Computed values

1. In2BiAs in P-4m2: HSE06 calculated band gap 0.00 eV
2. Ba3CeMgS6 in R-3c: HSE06 calculated direct gap Eg^dir 2.21 eV, calculated energy gap including spin-orbit interaction 2.07 eV, calculated minimum direct band gap with spin-orbit coupling 2.07 eV